According to r2SCAN, the (001) surface of CsAuSe3 (space group C2/c) (14.1 Å film) has an E_vac − E_CBM of 3.33 eV. According to HSE06, orthorhombic Ga2BAs2Sb (100) (space group Imm2) (7.8 Å film) has an E_vac − E_CBM of 4.24 eV. At the HSE06 level, tetragonal MgZnSe2 (110) (space group I-42d) (6.2 Å film) shows an E_vac − E_CBM of 3.17 eV. According to PBEsol+D3, a sheet of In3Ga5Se4S4 (space group Pm) (1 layer) (remark: doubtful) has an E_vac − E_CBM of 4.03 eV. At the r2SCAN level, monoclinic Ge6SiC (010) (space group Cm) (9.4 Å film) shows an E_vac − E_CBM of 4.62 eV. At the LDA level, monoclinic Cd6SSe4Te (100) (space group C2) (19.4 Å film) shows an E_vac − E_CBM of 4.86 eV. At the LDA level, the (100) surface of Na2MgSnSe4 (space group I-4) (13.8 Å film) shows an E_vac − E_CBM of 4.18 eV. At the v2-sregTM level, a sheet of monoclinic Sn2S2SeTe (space group Pm) (1 layer) (remark: doubtful) shows an E_vac − E_CBM of 5.66 eV.